Calculated properties

γ-InSe (R3m) with 6.25 at.% of the Se sublattice occupied by Cl (1.1×10^21 cm^-3), bulk layered crystal, periodic array of neutral dopants, site beside 3 In (in its layer's upper half, along z), at the undoped r2SCAN+rVV10 lattice, no spin-orbit coupling by HSE06 on r2SCAN+rVV10 geometries (remark: not checked against measurements; the sampled k-points may miss some valleys) -> electron Fermi energy (E<sub>F</sub> − E<sub>c</sub>) with the donors replaced by host atoms and their electrons compensated by jellium 0.896 eV
monoclinic HfO2 [P21/c], Co on Hf's site, charge -2, 3 unpaired electrons, no free-carrier scattering, averaged over directions by PBEsol (partly with r2SCAN force constants) + T-matrix and Boltzmann transport (remark: the same calculation in r2SCAN missed its lab check on dopants that give free carriers; the defect's scattering is probably a little low; leaves out scattering by the defect's spin or reorientation; the host's anharmonic force constants fit less well than usual) -> phonon thermal conductivity at 300 K and a defect density of 1 × 10¹⁷ cm⁻³ 13.1 W/(m·K), κ<sub>L</sub> at 300 K with 1 × 10¹⁸ defects/cm³ 13.1 W/(m·K), lattice thermal conductivity at 300 K for a defect concentration of 1 × 10¹⁹ cm⁻³ 12.9 W/(m·K), lattice thermal conductivity at 300 K for a defect concentration of 1 × 10²⁰ cm⁻³ 11.0 W/(m·K), lattice thermal conductivity (LTC) with 1 × 10^21 defects/cm^3 at T = 300 K 6.11 W/(m·K)
adatom of H on free-standing monolayer ZrNCl (β) by r2SCAN+rVV10 (remark: depends on the cell's size; a carrier spreads over the cell; the same atoms are lower as another defect; such values missed their lab check) -> (+1/0) CTL above the VBM 1.85 eV, (+1/0) CTL below the CBM 0.34 eV, (+1/0) charge transition level relative to the vacuum level -5.09 eV, (0/−1) CTL above the VBM 2.58 eV, (0/−1) CTL below the CBM -0.39 eV, (0/-1) charge transition level relative to the vacuum level -4.36 eV
AlN (aluminium nitride), Ca-Si pair (Ca<sub>Al</sub>–Si<sub>Al</sub>), in its lowest form at each charge by HSE06 hybrid DFT (remark: not checked against measurements) -> P<sub>min</sub> (q = 0), lowest principal value of the elastic dipole tensor P<sub>ij</sub> (P > 0 for expansion) 8.1 eV, median of the three elastic dipole tensor eigenvalues for the defect with charge 0 (positive when the crystal tends to expand) 11.7 eV, largest eigenvalue of the defect force-dipole tensor at charge 0 (positive when the defect expands the lattice) 15.1 eV
gas-phase dissociative ionization e⁻ + Mg(NEtMe)2 → Mg(NEtMe) + NEtMe⁺ (rearranged) + 2 e⁻ by B2GP-PLYP-D3(BJ)//ωB97X-D3(BJ) (remark: not checked against measurements) -> 0 K thermochemical threshold energy 8.14 eV
H-covered 4H-SiC(11-20) (bare starting surface, 29.8 H nm⁻²), 1.07 nm² cell by r2SCAN+rVV10 (remark: a rebuilt layer, which a real surface needn't reach; from a provisional projection) -> mean ICOHP of the intact C–Si back bonds before modification, for surface C bonded to 1 H of the added atoms -7.70 eV, mean ICOHP per intact C–Si back bond in the modified surface, surface C carrying 1 added H -7.32 eV
surface reaction SiH<sub>3</sub>CH<sub>3</sub>(a) → CH<sub>3</sub>(a) + SiH<sub>3</sub>(a) on Si-terminated NiSi<sub>2</sub>(111) with Cl preadsorbed at 9.5 atoms nm⁻², 1.15 nm² cell by r2SCAN+rVV10//rev-vdW-DF2 (remark: the same calculation in rev-vdW-DF2 missed its lab check on clean surfaces' barriers; the surface itself rearranges; the layer rearranges into a higher form than its reference, and a lower one may exist; the barrier may be too high, as the path starts above the reactants' lowest state) -> E<sub>a</sub>,rev (from separately adsorbed products) 2.20 eV
NbN (niobium mononitride) [P-6m2], vacancy-mediated Sn diffusion, on Nb's site, paired with a vacancy of Nb by r2SCAN meta-GGA (remark: not checked against measurements) -> binding energy of the solute–vacancy pair (positive values mean binding) 0.35 eV
HfZrO<sub>4</sub> (hafnium zirconate) [Pc], Ga-Ti pair (Ga<sub>Hf</sub>–Ti<sub>Hf</sub>), an ordered alloy, in its lowest form at each charge by HSE06 hybrid DFT (remark: the pair may not be bound; the supercell may bias an open shell's anisotropy; not checked against measurements) -> shift of the defect formation energy on -1.5% hydrostatic volume change, q = -2, Fermi level pinned at the valence band maximum -2 meV, shift of the defect formation energy on +1.5% hydrostatic volume change, q = -2, Fermi level pinned at the valence band maximum -19 meV, formation enthalpy change of the defect in charge state -2 with -2% equibiaxial strain in the (001) plane, Fermi energy at the valence-band edge -134 meV, formation enthalpy change of the defect in charge state -2 with +2% equibiaxial strain in the (001) plane, Fermi energy at the valence-band edge -114 meV, formation energy relative to the unstrained crystal at -1% strain under [100] uniaxial stress, charge -2, Fermi energy at the valence band edge -22 meV, formation energy relative to the unstrained crystal at +1% strain under [100] uniaxial stress, charge -2, Fermi energy at the valence band edge -4 meV
uncharged aqueous species [Pt(CH<sub>2</sub>N<sub>5</sub>)<sub>2</sub>(H<sub>2</sub>O)<sub>2</sub>], square planar, singlet, ligand bound by 2 ring N; ligand, in any protonation state: 5-aminotetrazolate by B3LYP-D4/C-PCM with no outer waters -> oxygen–hydrogen bond length for the most positive hydrogen 0.974 Å, zero-point vibrational energy (ZPVE) 419.6 kJ mol⁻¹, platinum coordination number (CN) 4
amorphous SiO<sub>2</sub> slab terminated with OH at an areal density of 4.1 nm⁻², etch step (*O)SiF3 + CHF3(g) → *OCHF2 + SiF4(g) (CHF3 breaking the last Si-O back bond; once the site has reacted with 2 HF), at the Si that starts bonded to F at 1.56, F at 1.57, F at 1.57 and O at 1.60 Å, whose 1.60 Å bond breaks, 1.45 nm² cell by rev-vdW-DF2//r2SCAN+rVV10 (remark: not checked against measurements; a better way to the gas may need less; one patch of a glass that a learned potential made; one site of one small amorphous model; the surface is metastable, as it has a lower form) -> E<sub>des</sub> of the gaseous product 0.24 eV
a shorted capacitor of tetragonal (P4mm) PbTiO3 (001) on SrO-ended SrRuO3(001) and under SrO-ended SrMoO3(001), 17 cation planes thick, ending in TiO2, cubic perovskite SrRuO3 and cubic perovskite SrMoO3 strained to fit the film, abrupt single-domain model, polarized away from the top interface by PBEsol on r2SCAN+rVV10 geometries (remark: the same calculation in HSE06 missed its lab check; carriers spilled into the film in r2SCAN+rVV10, so barriers and fields reflect a pinned band edge, not the interface) -> Schottky barrier for electrons Φ<sub>Bn</sub> (P away from the contact) 0.63 eV, electron Schottky barrier height with polarization pointing toward the interface -0.37 eV, p-type SBH (polarization away from the interface) 1.01 eV, p-type SBH (polarization into the interface) 2.01 eV
InGaZnO4 [P2/m], Os on Ga's site, Ga and Zn ordered in rows, charge 0, spin 3/2, about Cs symmetry, nucleus: In with 6 O at 2.14 to 2.24 Å, 3.63 Å from the atom with the most spin, mean of 2 alike by r2SCAN on HSE06 geometries (remark: rough, as it's sensitive to the k-mesh; the isotropic part lacks core polarization) -> ¹¹⁵In isotropic hyperfine constant 16.8 MHz, axial component of the ¹¹⁵In hyperfine tensor, (A∥ − a<sub>iso</sub>)/2 1.03 MHz
Si(111) surface with each outermost Si atom capped by one H atom, O atom (in C2H2F3O2; bonded to H and C) of reacted CF3COOH (turned into C2H2F3O2 (with H from the slab, on Si)), coverage 0.87 per nm² by r2SCAN ΔSCF on r2SCAN+rVV10 geometries (remark: other products may be lower) -> E<sub>B</sub>(O 1s) (adsorbate-free surface E<sub>vac</sub> = 0, calibrated to one experimental line) 538.24 eV
aqueous oxidation of the Si-Si bond of SiF3-SiH2CH3 (a cluster model of carbon-doped silicon) by H2O2, 3 further explicit waters, etchant at 1 mol/L, multistep oxidation by ωB97M-V/SMD//B3LYP-D4 (remark: this method missed its lab check) -> electronic energy of the reactant complex relative to the isolated reactants -25.4 kJ mol⁻¹, ΔE<sub>elec</sub> of TS1 (Si–O formation, H transfer) vs. separated reactants -12.6 kJ mol⁻¹, E<sub>elec</sub> rel. to isolated reactants (INT, adduct) -19.6 kJ mol⁻¹, TS2 electronic energy relative to the reactant asymptote, concerted Si-O formation, Si-Si and O-O cleavage with H transfer 10.2 kJ mol⁻¹, E<sub>elec</sub>(PC) rel. to isolated reactants -600.9 kJ mol⁻¹
one scandium atom incorporated on the aluminum sublattice in the outermost plane of the aluminum-terminated (110) face of Al<sub>3</sub>Ta by r2SCAN+rVV10 on rescaled rev-vdW-DF2 geometries (remark: the same calculation in rev-vdW-DF2 missed its lab check on pure metals) -> reaction energy ΔE for host + Sc(s) → Sc-substituted host + Al(s) 0.43 eV, E<sub>segr</sub> from a like site at 5.3 Å depth to this site (negative if exothermic) -0.76 eV
intermediate in the aqueous cleavage of the Si-N bond of Si(CH3)(OH)2-NHSiH3 (a cluster model of SiCN) by HF with H3PO4, 3 further explicit waters, etchant at 1 mol/L, its parts already together, associative path; at this point: adduct by ωB97M-V/SMD//B3LYP-D4 -> Wiberg bond index of the Si–N bond to the leaving group 0.41, q<sub>IAO</sub>(central Si) 1.78 e, intrinsic atomic orbital (IAO) charge of the departing nitrogen -0.95 e, Si-F Wiberg bond order (new bond) 0.47
amorphous In-Ga-Zn oxide (In:Ga:Zn = 5:1:6), Ga atom (with a share of the trapped electrons; neighbours O at 1.91, 1.93 and 1.98 Å; nearest metal Zn at 2.42 Å; 1.71 Å from the defect) at an O vacancy with one H 2.0 Å away (charge -1; as H on metal; the missing O was bonded to 1 In, 1 Ga and 1 Zn; the metals nearest to the vacant site are Zn at 1.6 Å, Ga at 1.7 Å, In at 2.3 Å, Zn at 3.4 Å and In at 3.4 Å) by r2SCAN meta-GGA (remark: a learned potential made the glass; it may ionize in a larger cell; metals trap two of the electrons, and in HSE06 such forms are almost never as stable as charge +1) -> excess s-electron population in the atomic sphere over that of the same atom in the absence of the defect 0.13
TiO<sub>2</sub>(001) (anatase, hydroxylated, terminal OH at 4.7 nm⁻²), Ti atom (bonded to 4 Cl, and to O of the surface) of intact adsorbed TiCl4, coverage 0.78 per nm² by HSE06 ΔSCF on r2SCAN+rVV10 geometries (remark: not checked against measurements; the real surface's full reconstruction is left out; a bond of the surface opens; less sure, as electrons probably drifted into a level that the hole pulls down; less sure for a transition metal in a compound) -> XPS chemical shift of Ti 2p3/2 vs. Ti bonded to 4 Cl in TiCl<sub>4</sub>(g) -1.19 eV
amorphous In-Ga-Zn oxide (In:Ga:Zn = 4:2:3), O atom (neighbours Ga at 1.83 Å (which has 4 O), Zn at 2.00 Å (4 O), In at 2.11 Å (5 O); 2.72 Å from the defect) at an O vacancy (charge 0; the missing O was bonded to 2 In and 2 Zn; nearest metals Zn at 1.8 Å, In at 1.9 Å, Zn at 2.1 Å, In at 2.4 Å and Ga at 3.4 Å), 1 eV broadening, energy scale calibrated to ZnO's measured peak by LAK with a full core hole on r2SCAN geometries (remark: such values missed their lab check; a learned potential made the glass) -> O K-edge NEXAFS peak position (5th of 5) 547.3 eV
a bilayer of HfSSe (Se-Hf-S from the bottom) on SnS2 in AbC AbC stacking, sites lettered from the bottom, anions in capitals, strained to a common lattice by HSE06-D3(BJ) on r2SCAN+rVV10 geometries (remark: not checked against measurements) -> electrostatic potential difference (vacuum above minus vacuum below) 53.8 mV
reaction Ru(CH2CHCHCH2)(PhEt)* → Ru(CH2CHCHCH2)* + PhEt* on Ru(10-15) precovered with 5.9 O per nm², 1.69 nm² cell, PhEt: ethylbenzene by r2SCAN+rVV10//rev-vdW-DF2 (remark: the same calculation in rev-vdW-DF2 missed its lab check on clean surfaces' barriers; the layer rearranges into a higher form than its reference, and a lower one may exist; the search may have missed a lower arrangement of the layer; a lower path, on which other bonds change too, may exist; only an estimate, as no saddle converged) -> intrinsic activation energy of the surface step, from the adsorbed reactant 0.58 eV, transition-state energy referenced to the vapour-phase reactant -2.73 eV
cubic yttrium(III) oxide, Al-Si pair (Al<sub>Y</sub>–Si<sub>Y</sub>), charge +1, C1 symmetry, atom: the defect's Al, with 5 O as neighbours by r2SCAN meta-GGA -> largest wavenumber from the one-atom partial Hessian (rest of the lattice frozen) 448 cm^-1, second-highest vibrational wavenumber from the single-atom partial Hessian (all other atoms frozen) 410 cm^-1, Einstein-oscillator wavenumber ν̃_E for one atom vibrating along its axis of smallest force constant in an otherwise rigid lattice 303 cm^-1
a-InGaZnO (In:Ga:Zn = 2:1:2), Zn atom (bonded to 3 O; to 4 O without the defect; 1.54 Å from the defect) at an O vacancy with one H 2.2 Å away (charge -1; as H on metal; the missing O was bonded to 1 In and 3 Zn; the metals nearest to the vacant site are Zn at 1.5 Å, In at 1.9 Å, Zn at 2.4 Å, Zn at 2.5 Å and Zn at 3.7 Å) by HSE06 on r2SCAN geometries (remark: such values missed their lab check; a learned potential made the glass; metals trap two of the electrons, and in HSE06 such forms are almost never as stable as charge +1) -> ⁶⁷Zn quadrupole coupling constant (C_Q) 12.6 MHz